First-principles data

## RbHfAsS (P21/c)
HSE06 hybrid DFT results
calculated E_g^dir: 0.86 eV
calculated band gap in the presence of spin-orbit coupling: 0.80 eV

## ScZnPO (R-3m, rhombohedral)
r2SCAN meta-GGA results
formation energy per atom: -1.9 eV/atom

## K3W4O12 (Im-3m, cubic)
r2SCAN meta-GGA results
formation energy per atom: -2.3 eV/atom

## Ba2Bi2O5 (P21/c), interstitial H
derived from the study of a defect (r2SCAN, against HSE06's band edges), and from the study of self-trapping (r2SCAN, with the carrier's self-interaction removed) results
energy change on substituting a proton for a hole: -1.06 eV

## HgZn2BeTe4 (I-42m, tetragonal)
r2SCAN+rVV10 results
formation energy per atom: -0.4 eV/atom

## CsTi21AlSn6Bi4 (Amm2, orthorhombic)
r2SCAN+rVV10 results
bulk elastic modulus: 52 GPa

## Lu8Al4C9 (P2/m, monoclinic), helium interstitial
r2SCAN meta-GGA results
remark: in a cell of 42 atoms
binding energy for single-He insertion: -0.68 eV
effective volume of one added helium atom: 4.0 Å³

## Pd2PtAl6 (P3m1, trigonal)
r2SCAN meta-GGA results
formation energy per atom: -0.7 eV/atom

## Ga2Ge2S5 (Pna2_1, orthorhombic)
r2SCAN meta-GGA results
shear modulus: 19 GPa
modulus of elasticity in tension: 47 GPa

## RbKSi2 (I41/acd)
r2SCAN meta-GGA results
formation energy per atom: -0.1 eV/atom

## Ba3VSe5 (Pnma)
HSE06 hybrid DFT results
calculated E_g^dir: 1.81 eV
calculated band gap in the presence of spin-orbit coupling: 1.78 eV

## BeGeP2 (I-42d, tetragonal)
r2SCAN meta-GGA results
mass per unit volume: 3.41 g/cm³
formation energy with respect to competing phases: -41 meV per atom
cohesive energy (E_coh): 3.95 eV/atom

## Ca3TeSeS (P3m1, trigonal)
r2SCAN+rVV10 results
total magnetic moment per atom: 0.0 μ_B/atom

## TlGa19As20 (I-4)
r2SCANh results
total magnetic moment per atom: 0.0 μ_B/atom

## Hg3WO5 (P3, trigonal)
r2SCAN meta-GGA results
calculated E_g^dir: 2.45 eV

## Na2Ga2SiSe6 (I4/mcm, tetragonal)
r2SCAN+rVV10 results
area-weighted mean surface energy from the Wulff construction: 0.34 J/m²
fraction of the Wulff shape covered by the predominant {hkl} family: 51 %
degree of flatness of the equilibrium particle shape: 1
elongation of the Wulff polyhedron: 2.8
degree of sphericity of the equilibrium crystal habit: 0.82
formation energy of a 5 nm nanoparticle: -0.804 eV/atom